Computed values

Compound; Symmetry; Method; Remark; ΔEf [eV/atom]; measured
FeAu7; Fm-3m; PET-OMat-S (machine-learned potential); not the ground state; 0.09; -
Nb₂VRe; P2/m, No. 10; DFT-PBE; doubtful: it includes the strain energy of another functional's geometry; -0.11; -
Ti₃Nb₂VN₆; Amm2, No. 38; DFT (LDA); doubtful: it includes the strain energy of another functional's geometry; -1.78; -
Li₄AgF₅; R3̄m, No. 166; PET-MAD-S 1.6 (machine-learned potential); -; -2.77; -
Si₃Ge₂Sn; Imm2, No. 44; DFT (r2SCAN); -; 0.08; -
57R-silicon carbide; -; SevenNet-l3i5+D3(BJ) (machine-learned potential); -; -0.32; SiC (phase not stated): formation enthalpy = -65.3 kJ/mol (298 K, marked uncertain)
Cd₂AsCl; P6̄m2, No. 187; PET-OMat-S (machine-learned potential); -; -0.34; -
HfTaO₄; P2₁/c, No. 14; TPSS; doubtful: it includes the strain energy of another functional's geometry; -3.00; -
NiMo; P6̄m2, No. 187; SevenNet-0 (machine-learned potential); -; 0.01; -
CdAl; Fd3̄m, No. 227; DFT-PBE; doubtful: it includes the strain energy of another functional's geometry; 0.22; -
Na2InPb; F-43m; SevenNet-l3i5 (machine-learned potential); -; -0.16; -
HZO; Cmmm, No. 65; DFT-PBE; doubtful: it includes the strain energy of another functional's geometry; -3.47; -
ScAlN₂; Pna2₁, No. 33; TPSS; doubtful: it includes the strain energy of another functional's geometry; -1.56; -
Co₃Pd; Imm2, No. 44; SevenNet-0 (machine-learned potential); -; 0.07; -
AuLiSe; P4/mmm; DFT-PBEsol; -; -0.33; -
GaAlBAs₃; P3m1, No. 156; DFT-PBE; -; -0.08; -
Sn₃Si₄Ge₇; Cm, No. 8; revTPSS; doubtful: it includes the strain energy of another functional's geometry; 0.06; -
TaNbO₄; Cmmm, No. 65; DFT-PBE; -; -2.58; -
In₂GaAlN₄; P3m1, No. 156; MACE-MPA-0 (machine-learned potential); -; -0.39; -
Zr₃Ti₃MoN₇; Cm, No. 8; MACE-MPA-0 (machine-learned potential); -; -1.51; -
K2CdH2Br2; P4/mmm; r2SCAN+D3(BJ); -; -0.99; -
Pb2Ge2SSeTe2; Pm; DFT (LDA); doubtful: it includes the strain energy of another functional's geometry; -0.23; -
bixbyite indium oxide; -; DFT-PBE; doubtful: it includes the strain energy of another functional's geometry; -1.58; formation enthalpy = -926 kJ/mol (bixbyite)
GaAlAsSb; I2₁2₁2₁, No. 24; DFT (r2SCAN); -; -0.37; -